Computed values

With DFT (PBEsol), we obtain for the (11-20) surface of FeCo5Pd2 (P3m1) (5.1 Å film) an average nearest-neighbor distance of 2.382 Å, an extent of the slab's atomic coordinates along the surface normal of 4.299 Å and a shortest interatomic distance of 2.311 Å.

Calculations on the (100) surface of Fe3Ni2 (Pmna) (8.0 Å film) with DFT (PBEsol) yield an average nearest-neighbor distance of 2.355 Å, an extent of the slab's atomic coordinates along the surface normal of 6.041 Å and a shortest interatomic distance of 2.309 Å.

Calculations on the (11-20) surface of KOsF6 (R-3) (7.5 Å film) with r2SCAN meta-GGA yield an average nearest-neighbor distance of 2.005 Å, an extent of the slab's atomic coordinates along the surface normal of 6.797 Å and a shortest interatomic distance of 1.883 Å.

Calculations on a (111)-oriented film of AuGa2 (approx. thickness 10 Å, Sb instead of the outermost Ga) with DFT (PBEsol) yield an average nearest-neighbor distance of 2.643 Å, a thickness excluding van der Waals radii of 9.186 Å and a distance from a substituted site to the nearest host atom in the film of 2.752 Å.